r2SCAN+U predicts that Li2Co2GeO5 (Cc, no. 9) has a total magnetic moment per atom of 0.00 μB per atom.
r²SCAN predicts that AgMn2O4 (C2/c, no. 15) has a total magnetic moment per atom of 0.00 μB per atom.
GGA-PBE predicts that hexagonal close-packed Ni has a total magnetic moment per atom of 0.64 μB per atom. In the lab, Ni (fcc, Fm-3m) shows a saturation moment per atom of 0.606 μB (0 K).
r2SCAN+rVV10 predicts that GeO2 (Pnma, no. 62) has a total magnetic moment per atom of 0.00 μB per atom.
r²SCAN predicts that CsTa(BO3)2 (R-3m, no. 166) has a total magnetic moment per atom of 0.00 μB per atom.
r²SCAN predicts that Na2C2 (P21/c) has a total magnetic moment per atom of 0.00 μB per atom.
r²SCAN predicts that CaOsSiO5 (C2/c, no. 15) has a total magnetic moment per atom of 0.00 μB per atom.
r2SCAN+U gives Cs3FeO(AsO4) (Ima2, no. 46) a total magnetic moment per atom of 0.00 μB per atom.
r2SCAN+rVV10 gives CuF2 (Pca21, no. 29) a total magnetic moment per atom of 0.00 μB per atom.
r²SCAN gives CeReB2 (Pnma, no. 62) a total magnetic moment per atom of 0.00 μB per atom.
GGA-PBE predicts that ZrFeCo (Imma, no. 74) has a total magnetic moment per atom of 0.70 μB per atom.
r2SCAN+rVV10 gives Li3AcI6 (C2, no. 5) a total magnetic moment per atom of 0.00 μB per atom.
r²SCAN predicts that HgPd3S4 (Pm-3n, no. 223) has a total magnetic moment per atom of 0.00 μB per atom.
r2SCAN+rVV10 predicts that Na2LaIO6 (R-3) has a total magnetic moment per atom of 0.00 μB per atom.
HSE predicts that LuAgS2 (I41md, no. 109) has a total magnetic moment per atom of 0.00 μB per atom.
r2SCAN+rVV10 gives YbCl2 (P63mc, no. 186) a total magnetic moment per atom of 0.00 μB per atom.
r2SCAN+rVV10 predicts that Pb2Hg3CrO8 (P21/c, no. 14) has a total magnetic moment per atom of 0.00 μB per atom.
r2SCAN+rVV10 predicts that RbFeTe2 (C2/c, no. 15) has a total magnetic moment per atom of 0.00 μB per atom.
GGA-PBE gives Cs2Pd (Pnma, no. 62) a total magnetic moment per atom of 0.00 μB per atom.
r2SCAN+D4 gives PtZrSe2S2 (R-3m, no. 166) a total magnetic moment per atom of 0.00 μB per atom.
r2SCAN+rVV10 gives PbPtCl6 (R-3, no. 148) a total magnetic moment per atom of 0.00 μB per atom.
r²SCAN predicts that LaIrPb (P-62m, no. 189) has a total magnetic moment per atom of 0.00 μB per atom.
r²SCAN predicts that C40 CrSi2 (P6222) has a total magnetic moment per atom of 0.00 μB per atom.
r²SCAN predicts that Li2CdGe (P-3m1) has a total magnetic moment per atom of 0.00 μB per atom.
HSEsol predicts that SrYAgSe3 (Cmcm) has a total magnetic moment per atom of 0.00 μB per atom.
r2SCAN+rVV10 gives K4Ru2H7P4O18 (P21/c, no. 14) (remark: the magnetic order is undecided) a total magnetic moment per atom of 0.09 μB per atom.
r2SCAN+U+rVV10 predicts that Na2MnF6 (P-31m, no. 162) (remark: the magnetic order is undecided) has a total magnetic moment per atom of 0.33 μB per atom.
GGA-PBE gives Rb2VCl6 (I4/mmm, no. 139) a total magnetic moment per atom of 0.11 μB per atom.
r²SCAN gives Hg3F7 (C2/m, no. 12) a total magnetic moment per atom of 0.00 μB per atom.
r²SCAN gives CoFe2SiN4 (Pmn21, no. 31) a total magnetic moment per atom of 0.00 μB per atom.
GGA-PBE predicts that Tl3LaBr6 (Pmc21, no. 26) has a total magnetic moment per atom of 0.00 μB per atom.
HSEsol gives Cs2MgAs2 (Cmcm) a total magnetic moment per atom of 0.00 μB per atom.